Crystal & Symmetry & Case & Method & Result \\
\hline
Nb$_{3}$Ni$_{2}$Ta & Amm2 & - & HISS & calculated band gap 0.0 eV \\
Ru$_{3}$Si$_{2}$Zn & P4/mmm & - & DFT (r2SCAN) & density of states within about 0.2 eV of the Fermi level 0.592 states/eV per atom; Drude plasma energy (mean over directions) 6.297 eV; Drude plasma energy (in the basal plane) 7.002 eV; Drude plasma energy (along c) 4.573 eV; resistivity times mean free path, ρλ (mean over directions) 8.216 10⁻¹⁶ Ω m²; resistivity times mean free path, ρλ (in the basal plane) 6.741 10⁻¹⁶ Ω m² \\
Ge$_{2}$NbSb$_{2}$Zr & P4mm & - & DFT (r2SCAN) & resistivity at 300 K 30 μΩ cm \\
Zr3Al & Pmmn & on the lattice of Zr3Sn & HSEsol & density of states within about 0.2 eV of the Fermi level 0.590 states/eV per atom \\
AlInN$_{4}$Sc$_{2}$ & P3m1 & - & DFT (PBEsol) & mean electron effective mass 0.25 electron masses \\
AlCuTa & I4mm & - & DFT (PBEsol) & resistivity at 300 K 17 μΩ cm \\
RbPbH2 & C2 & - & BEEF-vdW & hole mass (harmonic mean over directions) 1.200 m_e \\
O$_{5}$SW$_{2}$ & P4mm & +1.5% equibiaxial strain in (110) & AM05 & calculated band gap 0.6 eV \\